AgNbO₃ (R3c) | MPB, on r2SCAN+rVV10 with the gap of HSE06 | least pitch of two waveguides at 633 nm: 737 nm
orthorhombic Bi₄Ti₃O₁₂ (Aea2) | MPB, on r2SCAN with the gap of HSE06 | least pitch of two waveguides at 633 nm: 744 nm
BaAgTeF (P4/nmm) | MPB, on r2SCAN with the gap of HSE06 | least pitch of two waveguides at 633 nm: 671 nm
ZnAu2O4 (I41/amd) | MPB, on r2SCAN with the gap of HSE06 | least pitch of two waveguides at 633 nm: 720 nm
ordered Mg₀.₅Zn₀.₅AlSbTe (P2₁), gap: G0W0, wavelength: 633, height: 127 | MPB, on r2SCAN with the gap of G0W0 from r2SCAN | least pitch of two waveguides at 633 nm: 550 nm
ordered LiTa₀.₅Nb₀.₅O₂ (Pmma) | MPB, on r2SCAN+rVV10 with the gap of HSE06 | least pitch of two waveguides at 633 nm: 499 nm